Relaxed structures from a DFT study of a free-standing 1.71 nm diameter [110] nanowire of TiAl (P4/mmm); indices of the four-atom cell, 40 atoms per repeat

They can include metastable forms, forms that only their symmetry keeps from distorting, and reference structures, such as a clean host or a free molecule. Many lattices were held, and may come from another functional.

A wire (20 Al and 20 Ti atoms), relaxed in PBEsol:
40
Lattice="2.8119 0 0 0 27.9 0 0 -13.95 24.1621" pbc="T F F"
Ti 1.406 5.619 5.527
Ti 1.406 8.331 5.527
Ti 1.406 2.935 5.578
Ti 1.406 11.015 5.578
Al 0 1.419 7.393
Al 0 12.531 7.393
Al 0 4.227 7.472
Al 0 6.975 7.458
Al 0 9.723 7.472
Ti 1.406 2.85 9.448
Ti 1.406 11.1 9.448
Ti 1.406 0.135 9.509
Ti 1.406 5.599 9.463
Ti 1.406 8.351 9.463
Ti 1.406 13.815 9.509
Al 0 -1.254 11.466
Al 0 1.477 11.467
Al 0 4.227 11.477
Al 0 6.975 11.485
Al 0 9.723 11.477
Al 0 12.473 11.468
Al 0 15.204 11.466
Ti 1.406 0.13 13.427
Ti 1.406 13.82 13.427
Ti 1.406 2.837 13.502
Ti 1.406 5.591 13.509
Ti 1.406 8.359 13.509
Ti 1.406 11.113 13.502
Al 0 4.183 15.492
Al 0 6.975 15.489
Al 0 9.767 15.492
Al 0 1.376 15.56
Al 0 12.574 15.56
Ti 1.406 2.869 17.478
Ti 1.406 5.603 17.484
Ti 1.406 8.347 17.484
Ti 1.406 11.081 17.478
Al 0 4.174 19.435
Al 0 6.975 19.433
Al 0 9.776 19.436

A wire (20 Al and 20 Ti atoms), relaxed in r2SCAN:
40
Lattice="2.8119 0 0 0 27.9 0 0 -13.95 24.1621" pbc="T F F"
Ti 1.406 2.897 5.53
Ti 1.406 5.599 5.465
Ti 1.406 8.351 5.466
Ti 1.406 11.052 5.529
Al 0 1.396 7.362
Al 0 4.214 7.438
Al 0 6.975 7.415
Al 0 9.736 7.437
Al 0 12.553 7.361
Ti 1.406 2.828 9.432
Ti 1.406 11.122 9.432
Ti 1.406 0.078 9.479
Ti 1.406 5.592 9.454
Ti 1.406 8.358 9.454
Ti 1.406 13.87 9.479
Al 0 15.254 11.45
Al 0 -1.305 11.45
Al 0 1.432 11.461
Al 0 4.205 11.478
Al 0 6.975 11.488
Al 0 9.745 11.478
Al 0 12.517 11.462
Ti 1.406 0.061 13.436
Ti 1.406 13.889 13.436
Ti 1.406 2.803 13.512
Ti 1.406 5.578 13.525
Ti 1.406 8.372 13.525
Ti 1.406 11.148 13.513
Al 0 4.156 15.523
Al 0 6.975 15.522
Al 0 9.795 15.524
Al 0 1.335 15.581
Al 0 12.615 15.581
Ti 1.406 2.814 17.53
Ti 1.406 5.59 17.539
Ti 1.406 8.36 17.539
Ti 1.406 11.136 17.531
Al 0 4.146 19.476
Al 0 6.975 19.474
Al 0 9.804 19.476

A wire (20 Al and 20 Ti atoms, net moment 16 μB), relaxed in r2SCAN:
40
Lattice="2.8119 0 0 0 27.9 0 0 -13.95 24.1621" pbc="T F F"
Ti 1.406 5.552 5.441
Ti 1.406 8.399 5.443
Ti 1.406 2.848 5.459
Ti 1.406 11.101 5.459
Al 0 1.316 7.305
Al 0 12.633 7.305
Al 0 4.174 7.412
Al 0 6.975 7.405
Al 0 9.776 7.413
Ti 1.406 2.766 9.407
Ti 1.406 5.585 9.419
Ti 1.406 8.365 9.419
Ti 1.406 11.184 9.408
Ti 1.406 0.071 9.468
Ti 1.406 13.878 9.467
Al 0 -1.308 11.478
Al 0 1.417 11.47
Al 0 4.186 11.465
Al 0 6.975 11.464
Al 0 9.764 11.466
Al 0 12.533 11.47
Al 0 15.258 11.478
Ti 1.406 0.078 13.484
Ti 1.406 2.763 13.519
Ti 1.406 5.581 13.53
Ti 1.406 8.369 13.53
Ti 1.406 11.187 13.519
Ti 1.406 13.873 13.484
Al 0 4.151 15.535
Al 0 6.975 15.528
Al 0 9.799 15.535
Al 0 1.304 15.657
Al 0 12.646 15.657
Ti 1.406 5.578 17.52
Ti 1.406 8.372 17.52
Ti 1.406 2.84 17.564
Ti 1.406 11.111 17.564
Al 0 6.975 19.469
Al 0 4.205 19.554
Al 0 9.745 19.553
